DFT results

SiO(SeO₃) (Pna2₁); r²SCAN+rVV10; computed band gap 4.74 eV